First-principles data

crystal, space group, case, functional, remark, result
encounter complex for gas-phase conversion of WO₂Cl₂ and Al(C₂H₅)₃ into WO₂(C₂H₅)Cl and Al(C₂H₅)₂Cl by ligand exchange, -, singlet, r2SCAN-D4//ωB97X-D3(BJ), not checked against measurements, enthalpy relative to the separated reactants at 298 K -65.5 kJ/mol
trinickel silicide, Pm3̄m, "bromine at an interstitial site, Br takes a site of Si and pushes that atom out, under 1 bar each of HBr and H2, if no compound forms", r2SCAN+rVV10 on rescaled r2SCAN geometries, "not checked against measurements; the small cell strains the interstitial, raising its energy", log10 of the equilibrium concentration of dissolved Br in atoms per host atom at 100 °C -116.0; log10 of the equilibrium concentration of dissolved Br in atoms per host atom at 400 °C -66.1; log10 of the equilibrium concentration of dissolved Br in atoms per host atom at 800 °C -42.9
otherwise hydrogen-terminated Ge(110) surface, -, "reaction GeCl2(g) → GeCl2* (addition to dangling bonds; the Ge atom bridges the two sites) at two bonded surface atoms (bare Ge and bare Ge), 1.36 nm² cell", transition-state theory on HSE06-D3(BJ)//r2SCAN+rVV10 with a ωB97M-V cluster correction, r2SCAN+rVV10 missed its lab check on barriers; a barrierless path may exist; a lower path may exist, "common logarithm of the barrier-crossing frequency per free site, in s⁻¹, from the gas at 1 Torr and 500 °C 4.2; log10 k_ads→TS (k in s⁻¹) at 300 °C 10.2; log10 k_ads→TS (k in s⁻¹) at 400 °C 10.5; log10 k_ads→TS (k in s⁻¹) at 500 °C 10.7"
"one adsorbed Mg atom at a B-type step (triangular, {111}-like step face) on Mg(0001)", -, -, RPBE, the same calculation in r2SCAN+rVV10 missed its lab check on metal adatoms, "ΔE_ads at the bottom of the step, from the free atom (negative for exothermic adsorption) -1.100 eV"
adsorbate-free Re(0001), -, "reaction SiH4 → SiH3* + H* (dissociative adsorption), 1.05 nm² cell", rev-vdW-DF2//r2SCAN+rVV10, not checked against measurements, "E_ads before reaction (negative = bound) -2.59 eV; reaction energy from separated reactants to product -2.82 eV; energy of the product at the best site found, relative to the separated reactants -2.86 eV"
interstitial H in amorphous In-Hf oxide (In:Hf = 5:1), -, mean over samples, DD-PBE0, a learned potential made the glass; not checked against measurements, energy below the CB edge at which the formation energies of the most stable +1 site and the most stable -1 site cross (hydride only for charge -1) -0.68 eV
gaseous MgF, -, name: magnesium monofluoride, G0W0@ωB97X-D3(BJ)//ωB97X-D3(BJ), not checked against measurements, "negative of the energy of occupied level 1 relative to vacuum, counted from the highest, degenerate levels grouped 8.0 eV; negative of the energy of occupied level 2 relative to vacuum, counted from the highest, degenerate levels grouped 12.9 eV; negative of the energy of occupied level 3 relative to vacuum, counted from the highest, degenerate levels grouped 13.7 eV; negative of the energy of occupied level 4 relative to vacuum, counted from the highest, degenerate levels grouped 33.7 eV"
(001)-oriented polar orthorhombic Hf₀.₅Zr₀.₅O₂ (space group Pca2_1) between short-circuited oxygen-terminated IrO₂(100) electrodes, -, "8 cation planes thick, ordered alloy, rutile IrO2 strained to fit the film, abrupt single-domain model, polarization counted from cubic fluorite, with 1/2 O added for each outermost cation at its top interface, polarized toward the top interface, reached by spontaneous reversal from the opposite polarity", spin-polarized r2SCAN+rVV10 on geometries relaxed without spin, the same calculation in HSE06 missed its lab check, n-type SBH (polarization away from the interface) 3.69 eV; electron SBH at the interface on the head side of the polarization vector 2.69 eV; hole Schottky barrier height with polarization pointing away from the interface 0.91 eV; hole barrier Φ_h at the interface with positive bound polarization charge 1.91 eV
pristine (010) facet of β-phase Ga₂O₃, -, "surface Ga atom (bonded to 3 O, and to O of the adsorbate; 0.2 Å below the adsorbate-free surface's top heavy atom) beside intact adsorbed MoO2Cl2, coverage 0.73 per nm²", HSE06 ΔSCF on r2SCAN+rVV10 geometries, "its lab check passed, but had no case like this; the surface is metastable, as it has a lower form; its calibration, in a metal, may not carry over; at best metastable, as a reacted form is lower", "Ga 2p3/2 core-level binding energy (CLBE, from the surface's pre-adsorption vacuum level, aligned to one measured peak) 1122.79 eV"
reaction Co(tmeda)Cl2* + BH2* → Co(tmeda)Cl* + BH2Cl* on Co(0001), -, tmeda: tetramethylethylenediamine, r2SCAN+rVV10//rev-vdW-DF2, this method puts whole depositions too far uphill; a bond is so stretched that an adsorbate may be little more than its pieces; a pose with a barely broken bond is lower, "surface reaction energy ΔE, each adsorbate in its own cell 0.41 eV"
wurtzite GaN, P63mc, "Ca on Ga's site next to Mg on Ga's site, charge -1, spin 1/2, about Cs symmetry, nucleus: Ga with 4 N at 1.90 to 1.97 Å, 3.43 Å from the atom with the most spin, mean of 2 alike", PBEsol on HSE06 geometries, -, nuclear quadrupole coupling constant (NQCC) of gallium-69 -12.0 MHz; net unpaired spin inside the atomic Voronoi polyhedron -0.001 electrons
SiO₂/4H-SiC structure (polar faces) after nitridation, -, O atom (bonded to 2 Si at 1.64 to 1.65 Å with an angle of 133°; 1.5 Å from the defect's centre; 0.9 Å into the amorphous SiO2 from the interface at the Si face (0001) of 4H-SiC) at an O vacancy with added H (charge -1; 1.6 Å into the amorphous SiO2 from the interface at the Si face (0001) of 4H-SiC) in a stack, PBEsol ΔSCF on HSE06 geometries, atoms' shifts narrowly missed their lab check; one small model of the interface; a lower structure may be missing, "O 1s BE shift (reference: mean peak position inside the amorphous SiO₂, defect absent) -1.25 eV; initial-state O 1s CLS vs. the mean line of the defect-free a-SiO₂ interior -0.34 eV; ΔBE(O 1s), final-state component, w.r.t. avg. BE inside defect-free a-SiO₂ -0.91 eV"
zincblende zinc sulfide, F4̄3m, "sodium on the zinc site neighboring a zinc vacancy, in its lowest form at each charge", DD-r2SCAN, not checked against measurements, "relaxation volume (charge state -1, electron reservoir at the VBM) 3.4 Å^3; trace of the relaxation volume tensor for q = -1, E_F at the CBM -6.5 Å^3; min. slope of formation energy vs. (001) biaxial tensile strain across orientational variants of the defect, q = -1, E_F = VBM -64 meV/%; largest (most positive) strain derivative of the formation energy among defect orientations, (001) biaxial tension, charge state -1, Fermi level at the valence band maximum 87 meV/%; lowest slope of formation energy vs. tensile strain among defect orientations, uniaxial stress along [110], charge -1, Fermi level at the valence band maximum -41 meV/%; maximum strain derivative of the defect formation energy over orientations, uniaxial tension along [110], charge state -1, Fermi level at the VBM 95 meV/%"
gas-phase addition Mo((CH3)3CN)2Cl2 + BH3 → MoH(BH2NC(CH3)3)((CH3)3CN)Cl2, -, -, ωB97X-D3(BJ), -, "q(Mo) (Hirshfeld, reactant 1) 0.70 e; length of the boron–hydrogen bond that reacts in the second reactant 1.20 Å; MBO of the reacting B–H bond in reactant 2 0.98; Hirshfeld (stockholder) charge of boron in the second reactant 0.18 e"
HI adsorbed on Mo(110) with an I precoverage of 5.3 nm⁻², -, 1.12 nm² cell, rev-vdW-DF2, -, "net charge of the adsorbed species by Bader analysis -0.03 e; work function change upon adsorption, ΔΦ -0.15 eV; maximum harmonic vibrational wavenumber of the adsorbate 1714 cm^-1"
the gas-phase reaction InF3(py) → InF3 + pyridine, -, py: pyridine, a collision-limit estimate on r2SCAN-D4//PBE0-D3(BJ), not checked against measurements, "upper-bound log10 k(p→∞) at 200 °C, with k in s⁻¹ 0.7; upper-bound log10 k(p→∞) at 300 °C, with k in s⁻¹ 3.7; upper-bound log10 k(p→∞) at 400 °C, with k in s⁻¹ 5.8"
monoclinic zirconia, P2₁/c, "strontium on the zirconium site neighboring an oxygen vacancy, charge -1, spin 1/2, on the O site with 3 Zr at a mean 2.09 Å, about C1 symmetry, nucleus: Zr with 6 O at 2.07 to 2.18 Å, with the most spin", r2SCAN on HSE06 geometries, -, net unpaired spin inside the atomic Voronoi polyhedron 0.292 electrons
"loss of one Br atom from adsorbed SiBr₃CH₃ to the surface, forming SiBr₂CH₃* and Br*, on Si-terminated Mo₅Si₃(110)", -, -, harmonic transition-state theory on optB88-vdW//rev-vdW-DF2, the same calculation in rev-vdW-DF2 missed its lab check on barriers; DFT didn't follow the whole path, "common logarithm of the rate constant of the back reaction in s⁻¹ per site, at 300 °C and unit coverages -4.3; base-10 logarithm of the reactive sticking coefficient at 300 °C -2.9"
"amorphous HfO2 with 6.7 OH per nm², then modified (added HCl: 0.8 per nm²)", -, "recoil ejection of H2O from the surface, kick along the outward normal to the group H2O as a whole, which has 1 O-Hf bond to the surface and whose O lies 0.73 Å below the highest atom, 1.19 nm² cell at 0 K, one trajectory after a recoil of 1.911 eV", r2SCAN molecular dynamics, "may be off, as the trajectory didn't conserve energy well; a learned potential made the glass", H₂O displacement along the outward normal at t = 11.8 fs 0.50 Å; H₂O displacement along the outward normal at t = 26.8 fs 1.01 Å; H₂O displacement along the outward normal at t = 46.3 fs 1.53 Å; H₂O displacement along the outward normal at t = 68.8 fs 2.01 Å; H₂O displacement along the outward normal at t = 95.8 fs 2.50 Å; H₂O displacement along the outward normal at t = 127.3 fs 3.00 Å
wurtzite aluminum nitride, -, "beryllium on the aluminum site neighboring titanium on the aluminum site, charge -1, spin 1/2, about Cs symmetry, nucleus: Ti with 5 N at 1.91 to 2.74 Å, part of the defect and with the most spin", PBEsol on HSE06 geometries, -, net unpaired spin inside the atomic Voronoi polyhedron 0.788 electrons
pristine bixbyite Y₂O₃(111) surface, -, "reaction Y* + Al(C2H5)3(g) → [1 Al in Y's place]* + Y(C2H5)3(g) at a top Y atom (originally bonded to 5 O), 1.94 nm² cell", r2SCAN+rVV10, not checked against measurements, reaction energy of the conversion 3.05 eV
corundum (alumina), -, "phosphorus at an interstitial site, charge -1, no free-carrier scattering, 1e20 defects/cm³, averaged over directions", r2SCAN + T-matrix and Boltzmann transport, this method missed its lab check on dopants that give free carriers; the defect's scattering is probably a little low, "thermal conductivity (lattice part, 200 K) 37.7 W/mK; thermal conductivity (lattice part, 400 K) 19.0 W/mK; thermal conductivity (lattice part, 600 K) 13.6 W/mK"
*CHCO → *CHC + *O over Rh(100), -, -, rev-vdW-DF2, -, "breaking C-O bond distance at the TS 1.85 Å; magnitude of the imaginary vibrational wavenumber at the saddle point, slab kept rigid 520 cm^-1; net adsorbate charge at the transition state from Bader analysis -0.92 e; ΔE_ZPE‡ for the forward reaction -0.05 eV"
In-Ga-O in the amorphous phase (In:Ga at. ratio 1:5), -, "Ga atom (bonded to 5 O at 1.87 to 2.11 Å), defect-free, quenched sample 5", r2SCAN with semicore states, "such values missed their lab check; a learned potential made the glass; the sign means little, as η is near 1", ⁷¹Ga quadrupole coupling constant (C_Q) 15.6 MHz
wet-etch reaction in which aqueous F⁻ breaks the Si-Si bond of silicon modeled as a Si(OH)₃-SiH(SiH₃)₂ cluster, -, "3 further explicit waters, etchant at 1 mol/L, associative path", ωB97M-V/SMD//B3LYP-D4, this method missed its lab check, "Gibbs free energy of the reactant complex relative to the separated reactants at 25 °C 14.4 kJ/mol; free energy of the Si–F bond-forming transition state TS1 relative to the isolated reactants at 25 °C 37.4 kJ/mol; free energy of intermediate 1 (adduct) at 25 °C with respect to the separated reactants 25.5 kJ/mol; ΔG(separated reactants → TS2) for Si–Si bond cleavage at 25 °C 31.5 kJ/mol; Gibbs free energy of the second intermediate (bond cleaved, new group on the central atom) relative to the separated reactants at 25 °C -2.7 kJ/mol; Gibbs free energy change at 25 °C from the isolated reactants to the third transition state (transfer of hydrogen) 14.6 kJ/mol"
P42/nmc tetragonal ZrO₂ containing 12.5% titanium on the metal sites, -, "clamped to the polar phase's (001) plane at +2% biaxial strain, in its own lowest orientation, one quasi-random Zr28Ti4O64 cell", LDA, "the same calculation in r2SCAN+rVV10 missed its lab check; the tetragonal cell is distorted, and is tetragonal only on average", energy above the polar Pca2_1 film -0.9 meV per formula unit
reaction Ti(CH₂)Cl₃* → TiCl₃* + CH₂* on Si/Ti-terminated C54-TiSi₂(131) (axes a < b < c), -, -, harmonic transition-state theory on r2SCAN+rVV10//rev-vdW-DF2, the same calculation in rev-vdW-DF2 missed its lab check on barriers, "log10 k_fwd (s⁻¹) at 200 °C 5.9; log10 k_fwd (s⁻¹) at 300 °C 7.1; log10 k_fwd (s⁻¹) at 400 °C 7.9; common logarithm of the rate constant of the back reaction in s⁻¹ per site, at 300 °C and unit coverages 1.0"
silicon-I, -, "chlorine at an interstitial site, charge 0, spin 1/2, about C2 symmetry, nucleus: Si with 4 Si at 2.33 to 2.36 Å, 5.51 Å from the atom with the most spin, mean of 4 alike", PBEsol on HSE06 geometries, the cell is far too small for this state; sensitive to the k-mesh, net unpaired spin inside the atomic Voronoi polyhedron 0.006 electrons
Ta5N6, P63/mcm, "F trapped at a vacancy of Ta, the lowest of the inequivalent Ta sites, F next to 2 Ta and 4 N, including the vacancy's formation, F taken from HF with release of H2, removed Ta referred to the pure element", r2SCAN+rVV10 on rescaled r2SCAN geometries, "not checked against measurements; the real crystal is probably full of vacancies, unlike this ideal one; a site further from the vacancy may bind it more", solution energy without ZPE correction 2.39 eV; ZPE-corrected solution energy (ZPE from r2SCAN) 2.36 eV
Si₂H₆(ad) → SiH₃SiH₂(ad) + H(ad) on Co/Si-terminated CoSi(100) precovered with CH₂CHCH₂ at 3.4 × 10¹⁴ cm⁻², -, 1.17 nm² cell, harmonic transition-state theory on RPBE//rev-vdW-DF2, "the layer rearranges into a higher form than its reference, and a lower one may exist; an adsorbed state may be short-lived; it may split as it lands", log10 k_fwd (s⁻¹) at 200 °C 12.4; log10 k_fwd (s⁻¹) at 300 °C 12.6; log10 k_fwd (s⁻¹) at 400 °C 12.7
α-quartz silica, P3₂21, "carbon on the silicon site neighboring an oxygen vacancy, net spin 0 μB at charge 0 and 1 μB at charge -1, in a metastable form at charge 0", r2SCAN, it has rearranged away from the named sites, configuration coordinate displacement ΔQ for the 0/-1 transition 3.10 amu^½ Å; ΔR_max between charge states 0 and -1 0.33 Å
Cl-covered Ge(001)-2×1, -, "neutral Bi atom on Ge's site, 1.28 nm² cell", r2SCAN+rVV10, includes a rearrangement of the surface; the dopant has lost some of that site's bonds, average bond length between Bi in the outermost atomic layer and its host neighbors 2.77 Å